r2SCAN predicts that tetragonal Ir5Ni3 (space group #119) (-0.8% biaxial strain in the (001) plane) has a mean density of states in a window of roughly ±0.2 eV centred on EF of 1.513 states/eV per atom, a strain-induced change in total energy of 2.232 meV/atom and an avg. in-plane stress (+ = tension) of -3.756 GPa. MACE-MPA-0 (machine-learned potential) gives trigonal MnCo3Ga2 (space group #164) a bulk modulus of 173 GPa. SOGGA predicts that rhombohedral Sc4PdNi3 (space group #166) (-3% biaxial strain in the (0001) plane) has a calculated bandgap energy of 0.00 eV. SevenNet-0 (machine-learned potential) predicts that ZrNb2Al4 (space group I4/mmm) has a single-crystal elastic constant C44 of 12.06 GPa, a Poisson's ratio from the Hill-averaged bulk and shear moduli of 0.410, a longitudinal wave velocity of the polycrystalline aggregate of 5.542 km s⁻¹, a transverse acoustic velocity vT in polycrystalline form of 2.165 km s⁻¹ and a θD from the mean sound velocity of 278.8 K. LAK predicts that ScTiRu6B (space group I-4m2) has a mean density of states in a window of roughly ±0.4 eV centred on EF of 1.107 states/eV per atom. DD-RSH-CAM gives monoclinic C4Cl6 (space group #12) (at 6 GPa) a calculated bandgap energy of 6.42 eV. BEEF-vdW gives monoclinic Hf2Zr2Se7Te (space group #6) a formation energy of -1.27 eV atom⁻¹. r2SCAN predicts that rhombohedral CdSc2SnO6 (space group #146) (on the lattice of MgSc2SnO6) has a calculated lowest direct bandgap of 3.681 eV. r²SCAN+D3(BJ) gives monoclinic C4H2N10O7 (space group #7) (at 6 GPa) (remark: doubtful) an electron effective mass m* of 3.53 m_e. LDA gives tetragonal MgSc2Rh (space group #123) (remark: doubtful) a mean density of states in a window of roughly ±0.2 eV centred on EF of 0.858 states/eV per atom and a mean Fermi speed of 2.714 10⁵ m/s. PBEsol gives orthorhombic ordered Si2.5Ge0.5C2 (space group #44) a mean density of states in a window of roughly ±0.2 eV centred on EF of 0.097 states/eV per atom. r2SCAN gives monoclinic Nb4Pd4Si3Ge (space group #6) (-3.6% uniaxial strain along [010], other dimensions held) an average nearest-neighbour interatomic distance of 2.481 Å, a shortest center-to-vertex distance in the Pd coordination polyhedron of 2.362 Å and a maximum distance from Pd to its first-shell neighbors of 3.135 Å.